Computed values

## potassium dichromate in C2/c, #15
HSE06 results
ion-clamped dielectric constant: 2.76
refractive index n: 1.66
n_max − n_min: 0.094
normal-incidence reflectance below the band gap: 0.062
electronic polarisability: 15.6 Å³ per formula unit
experiment: K2Cr2O7 (P-1): refractive index = 1.738 (at 589 nm)

## BaSrLaBiO6 in P-1, #2
HSE06 results
ion-clamped dielectric constant: 4.09
refractive index n: 2.02
n_max − n_min: 0.016
normal-incidence reflectance below the band gap: 0.114
electronic polarisability: 20.0 Å³ per formula unit

## MgAl2Te4 in I-4, #82
r2SCAN and r2SCAN+rVV10 results
ion-clamped dielectric constant: 6.35
ionic dielectric constant: 2.19
refractive index n: 2.52
n_max − n_min: 0.040
normal-incidence reflectance below the band gap: 0.186
electronic polarisability: 34.5 Å³ per formula unit

## YFeW2O8 in P-1, #2
HSE06 results
ion-clamped dielectric constant: 4.94
refractive index n: 2.22
n_max − n_min: 0.205
normal-incidence reflectance below the band gap: 0.144
electronic polarisability: 19.5 Å³ per formula unit

## Sm2(CN2)3 in C2/m, #12
HSE06 results
ion-clamped dielectric constant: 4.06
refractive index n: 2.02
n_max − n_min: 0.657
normal-incidence reflectance below the band gap: 0.113
electronic polarisability: 18.0 Å³ per formula unit

## MgGa4O7 in C2/c, #15
HSE06 results
ion-clamped dielectric constant: 3.07
refractive index n: 1.75
n_max − n_min: 0.047
normal-incidence reflectance below the band gap: 0.075
electronic polarisability: 14.3 Å³ per formula unit

## BaSm2NiO5 in Immm, #71
HSE06 results
ion-clamped dielectric constant: 4.20
refractive index n: 2.05
n_max − n_min: 0.041
normal-incidence reflectance below the band gap: 0.118
electronic polarisability: 16.0 Å³ per formula unit

## Ca2NCl in R-3m
r²SCAN results
ion-clamped dielectric constant: 4.27
ionic dielectric constant: 7.98
refractive index n: 2.07
n_max − n_min: 0.077
normal-incidence reflectance below the band gap: 0.121
electronic polarisability: 9.43 Å³ per formula unit

## CsFe(HPO4)F2 in C2221, #20
r2SCAN+U and HSE06 results
ion-clamped dielectric constant: 2.60
ionic dielectric constant: 6.68
refractive index n: 1.61
n_max − n_min: 0.046
normal-incidence reflectance below the band gap: 0.055
electronic polarisability: 11.9 Å³ per formula unit

## YAlSe3 in Ama2, #40
HSE06 results
ion-clamped dielectric constant: 5.09
refractive index n: 2.26
n_max − n_min: 0.274
normal-incidence reflectance below the band gap: 0.149
electronic polarisability: 19.9 Å³ per formula unit

## Y2ScVO6 in R3, #146
HSE06 results
ion-clamped dielectric constant: 4.19
refractive index n: 2.05
n_max − n_min: 0.063
normal-incidence reflectance below the band gap: 0.118
electronic polarisability: 15.1 Å³ per formula unit

## Al4Cr2O9 in P-3c1, #165
r2SCAN+U and HSE06 results
ion-clamped dielectric constant: 3.72
ionic dielectric constant: 6.42
refractive index n: 1.93
n_max − n_min: 0.005
normal-incidence reflectance below the band gap: 0.101
electronic polarisability: 15.2 Å³ per formula unit

## chalcopyrite zinc germanium phosphide in I-42d, #122
r²SCAN results
ion-clamped dielectric constant: 10.6
ionic dielectric constant: 1.63
refractive index n: 3.25
n_max − n_min: 0.040
normal-incidence reflectance below the band gap: 0.280
electronic polarisability: 14.5 Å³ per formula unit
experiment: electronic permittivity = 10.07 (chalcopyrite), refractive index = 3.14 (at 2300 nm), size of the birefringence = 0.039 (single crystal, positive uniaxial)

## thorium nitride iodide in P4/nmm, #129
r2SCAN and r2SCAN+rVV10 results
ion-clamped dielectric constant: 5.70
ionic dielectric constant: 11.0
refractive index n: 2.39
n_max − n_min: 0.256
normal-incidence reflectance below the band gap: 0.168
electronic polarisability: 11.4 Å³ per formula unit

## CaIn2ZrO6 in R3, #146
r²SCAN results
ion-clamped dielectric constant: 4.15
ionic dielectric constant: 9.64
refractive index n: 2.04
n_max − n_min: 0.059
normal-incidence reflectance below the band gap: 0.116
electronic polarisability: 16.1 Å³ per formula unit

## TbBi2O4I in P4/mmm, #123
r²SCAN results
ion-clamped dielectric constant: 5.97
ionic dielectric constant: 19.6
refractive index n: 2.44
n_max − n_min: 0.190
normal-incidence reflectance below the band gap: 0.176
electronic polarisability: 22.1 Å³ per formula unit

## NdPO4 in P6222
HSE06 results
ion-clamped dielectric constant: 2.68
refractive index n: 1.64
n_max − n_min: 0.094
normal-incidence reflectance below the band gap: 0.058
electronic polarisability: 7.99 Å³ per formula unit
experiment: NdPO4 (monazite, P21/c): refractive index = 1.793 (at 589 nm, least principal value, natural mineral)

## Sn4O(PO4)2 in P21/c, #14
HSE06 results
ion-clamped dielectric constant: 3.83
refractive index n: 1.96
n_max − n_min: 0.065
normal-incidence reflectance below the band gap: 0.105
electronic polarisability: 28.3 Å³ per formula unit

## Sr2CuO2(CO3) in I4/m, #87
HSE06 results
ion-clamped dielectric constant: 3.50
refractive index n: 1.87
n_max − n_min: 0.128
normal-incidence reflectance below the band gap: 0.092
electronic polarisability: 12.4 Å³ per formula unit

## Nd2CoPtO6 in P21/c
r2SCAN+U and HSE06 results
ion-clamped dielectric constant: 5.34
ionic dielectric constant: 9.89
refractive index n: 2.31
n_max − n_min: 0.047
normal-incidence reflectance below the band gap: 0.157
electronic polarisability: 17.4 Å³ per formula unit

## rhombohedral barium titanate
HSE06 results
ion-clamped dielectric constant: 4.85
refractive index n: 2.20
n_max − n_min: 0.101
normal-incidence reflectance below the band gap: 0.141
electronic polarisability: 8.74 Å³ per formula unit
experiment: BaTiO3 (P4mm): electronic permittivity = 5.76 (approximate, square of visible refractive index 2.4), size of the birefringence = 0.07 (single crystal); BaTiO3 (perovskite): refractive index = 2.4 (single crystal, n0)

## α-potassium ditelluride
r2SCAN and r2SCAN+rVV10 results
ion-clamped dielectric constant: 4.37
ionic dielectric constant: 1.88
refractive index n: 2.09
n_max − n_min: 0.825
normal-incidence reflectance below the band gap: 0.124
electronic polarisability: 21.1 Å³ per formula unit

## WOI3 in P42/mnm, #136
r2SCAN+U+rVV10 and HSE06 results
ion-clamped dielectric constant: 7.59
ionic dielectric constant: 13.3
refractive index n: 2.75
n_max − n_min: 0.526
normal-incidence reflectance below the band gap: 0.218
electronic polarisability: 25.0 Å³ per formula unit

## iron(III) tantalate in P2/c, #13
r2SCAN+U and HSE06 results
ion-clamped dielectric constant: 5.21
ionic dielectric constant: 20.6
refractive index n: 2.28
n_max − n_min: 0.109
normal-incidence reflectance below the band gap: 0.153
electronic polarisability: 9.15 Å³ per formula unit

## Na2Pt(OH)6 in P-3
r2SCAN and r2SCAN+rVV10 results
ion-clamped dielectric constant: 3.02
ionic dielectric constant: 2.85
refractive index n: 1.74
n_max − n_min: 0.145
normal-incidence reflectance below the band gap: 0.073
electronic polarisability: 12.5 Å³ per formula unit

## CaAg2SnS4 in I-42m
r2SCAN and r2SCAN+rVV10 results
ion-clamped dielectric constant: 5.69
ionic dielectric constant: 2.86
refractive index n: 2.39
n_max − n_min: 0.009
normal-incidence reflectance below the band gap: 0.168
electronic polarisability: 29.3 Å³ per formula unit

## Ba6PtS5 in C2/m, #12
HSE06 results
ion-clamped dielectric constant: 4.84
refractive index n: 2.20
n_max − n_min: 0.001
normal-incidence reflectance below the band gap: 0.141
electronic polarisability: 52.3 Å³ per formula unit

## Hf3TiO8 in P-1, #2
r²SCAN results
ion-clamped dielectric constant: 5.04
ionic dielectric constant: 18.4
refractive index n: 2.25
n_max − n_min: 0.107
normal-incidence reflectance below the band gap: 0.147
electronic polarisability: 18.3 Å³ per formula unit

## AuSiF6 in P-1, #2
HSE06 results
ion-clamped dielectric constant: 2.37
refractive index n: 1.54
n_max − n_min: 0.151
normal-incidence reflectance below the band gap: 0.045
electronic polarisability: 7.56 Å³ per formula unit

## NbVF6 in Fm-3m, #225
r2SCAN+U and HSE06 results
remark: has imaginary modes
ion-clamped dielectric constant: 2.69
ionic dielectric constant: 1.97
refractive index n: 1.64
n_max − n_min: 0.000
normal-incidence reflectance below the band gap: 0.059
electronic polarisability: 11.3 Å³ per formula unit

## Cs4PbCl6 in R-3c
HSE06 results
ion-clamped dielectric constant: 2.72
refractive index n: 1.65
n_max − n_min: 0.016
normal-incidence reflectance below the band gap: 0.060
electronic polarisability: 35.4 Å³ per formula unit

## La4Cu4O4SeS3 in P4mm, #99
HSE06 results
ion-clamped dielectric constant: 6.11
refractive index n: 2.47
n_max − n_min: 0.176
normal-incidence reflectance below the band gap: 0.180
electronic polarisability: 41.5 Å³ per formula unit